Compound, System, Functional, Remark, Result
an N dangling bond (backed by two Si) near the interface of Si3N4 on the polar faces of Al0.25Ga0.75N, "5.4 Å into the amorphous Si3N4 from interface 1, the metal face, (0001), of Al0.25Ga0.75N against Si3N4", TASK, one site in one model; the same calculation in HSE06 missed its lab check, transition level above valence band of Al0.25Ga0.75N (+1/0) 0.98 eV; transition level above valence band of Al0.25Ga0.75N (0/-1) 1.48 eV
"N_3≡Mg configuration, Mg substituting for the dangling-bond Ga, near the interface of SiO₂ on the polar Al₀.₂₅Ga₀.₇₅N faces", "0.6 Å into the Al0.25Ga0.75N from interface 1, the metal face, (0001), of Al0.25Ga0.75N against SiO2", HSE06, one site in one model; one charge is only metastable; includes a wider rearrangement of the stack; a broken-symmetry spin state; its depth differs with its charge; this method missed its lab check, transition level above valence band of Al0.25Ga0.75N (+2/0) -0.01 eV
O vacancy with added NH near the interface of Al2O3 on Al0.25Ga0.75N(0001), "0.8 Å into the amorphous Al2O3 from interface 1, the Ga face, (0001), of Al0.25Ga0.75N against Al2O3", HISS, one site in one model; a metastable level in HSE06; the same calculation in HSE06 missed its lab check, transition level above valence band of Al0.25Ga0.75N (+2/+1) 1.37 eV